| compound | system | functional | remark | result |
|---|---|---|---|---|
| p(2×2)-reconstructed clean Si(100) with buckled dimers | one impact of a neutral 25 eV Xe atom, normal incidence, impact parameter 1.79 Å to a topmost Si and 0.84 Å to a second Si 1.4 Å below the top, T = 0 K | r2SCAN molecular dynamics | one trajectory, not a mean | final KE of the retained atoms (t = 802 fs) 4.09 eV; potential energy change at the end of the simulation (802 fs) 7.76 eV; final energy loss to the surrounding solid through damping after 802 fs 11.23 eV |
| low-quartz SiO2(0001) with 9.7 geminal silanol groups per square nanometre | one impact of a neutral 50 eV Ar atom, incident along the normal, aimed at a point 0.1 Å from the highest Si atom, on a line that passes 1.36 Å from O at the top and 1.42 Å from O 0.2 Å below the top, slab at 0 K | r2SCAN molecular dynamics | the total energy wasn't well conserved; one trajectory, not a mean | final KE of the retained atoms (t = 401 fs) 10.32 eV; potential energy change at the end of the simulation (401 fs) 16.01 eV; final energy loss to the surrounding solid through damping after 401 fs 23.39 eV |
| NH2/NH-bearing β-Si3N4(0001) (6.0 and 6.0 per nm² respectively) after 4.0 exchanges per nm² of NH2 for F | one impact of a neutral 25 eV Ar atom, incident along the normal, aimed at a point 0.1 Å from the highest Si atom, on a line that passes 0.54 Å from H 0.8 Å above the top and 0.95 Å from N at the top, slab at 0 K | r2SCAN molecular dynamics | the total energy wasn't well conserved; one trajectory, not a mean | final KE of the retained atoms (t = 277 fs) 4.49 eV; potential energy change at the end of the simulation (277 fs) 6.39 eV; final energy loss to the surrounding solid through damping after 277 fs 10.73 eV |
| Cu(111) without adsorbates | one impact of a neutral 50 eV Ar atom, impact at 30° to the surface normal on a slab at 0 K, incoming line at perpendicular distances of 0.44 and 1.77 Å from two uppermost Cu atoms | r2SCAN molecular dynamics | one trajectory, not a mean | final KE of the retained atoms (t = 214 fs) 9.38 eV; potential energy change at the end of the simulation (214 fs) 13.22 eV; final energy loss to the surrounding solid through damping after 214 fs 13.50 eV |
| clean MgO(100) | one impact of a neutral 50 eV Ar atom, incident along the normal, aimed at a point 0.1 Å from the highest Mg atom, on a line that passes 0.10 Å from Mg at the top and 0.09 Å from O 2.1 Å below the top, slab at 0 K | r2SCAN molecular dynamics | one trajectory, not a mean | final KE of the retained atoms (t = 326 fs) 11.93 eV; potential energy change at the end of the simulation (326 fs) 11.61 eV; final energy loss to the surrounding solid through damping after 326 fs 24.34 eV |